Y3Ru3Ga (space group Cmcm) / DFT (r2SCAN) / magnetic moment 0.00 μB/atom